| Compound | Space group | Functional | Result |
|---|---|---|---|
| monoclinic PbB$_2$SeS$_3$ | C2, No. 5 | r2SCAN | mean electronic dielectric constant ε$_∞$ 7.400; direction-averaged n(0) 2.720 |
| orthorhombic TiLiB | Cmcm, No. 63 | r2SCAN+SOC | theoretical bandgap energy 0.0 eV |